gaseous Ta(SiH3)F4 (name: tetrafluoro(silyl)tantalum) was studied in ωB97M-V//ωB97X-D3(BJ), where its RMS radius of the vertically ionized orbital equals 1.7 Å. Within ωB97M-V//ωB97X-D3(BJ), gaseous SiHClBr (name: bromochlorosilyl radical) is found to have an RMS radius of the vertically ionized orbital of 1.8 Å. Within ωB97M-V//ωB97X-D3(BJ), gaseous Hf(CF3)(OMe)3 (name: trimethoxo(trifluoromethyl)hafnium) is found to have an RMS radius of the vertically ionized orbital of 1.7 Å. gaseous InMe2(SiCl3) (name: dimethyl(trichlorosilyl)indium) was studied in ωB97M-V//ωB97X-D3(BJ), where its RMS radius of the vertically ionized orbital equals 2.4 Å. gaseous Y(vinyl)Cl2 (name: dichloro(vinyl)yttrium) was studied in ωB97M-V//ωB97X-D3(BJ), where its RMS radius of the vertically ionized orbital equals 1.6 Å. Within ωB97M-V//ωB97X-D3(BJ), gaseous SiMe(OEt) (name: ethoxo(methyl)silicon) is found to have an RMS radius of the vertically ionized orbital of 1.7 Å. gaseous BMe(OEt) (name: ethoxo(methyl)boron) was studied in ωB97M-V//ωB97X-D3(BJ), where its RMS radius of the vertically ionized orbital equals 1.5 Å. Within ωB97M-V//ωB97X-D3(BJ), gaseous ZnEt(SiMe3) (name: ethyl(trimethylsilyl)zinc) is found to have an RMS radius of the vertically ionized orbital of 2.4 Å. gaseous Ga(CF3) (name: (trifluoromethyl)gallium) was studied in ωB97M-V//ωB97X-D3(BJ), where its RMS radius of the vertically ionized orbital equals 1.9 Å.